DFT results

orthorhombic ZrFeSi [Pnma] | r2SCAN+rVV10 | energy of formation -0.72 eV/atom
tetragonal Ba$_2$AgGa$_7$ [P-4m2], neutral missing Ga atom | r2SCAN meta-GGA | change of the net moment by a vacancy 0.00 μB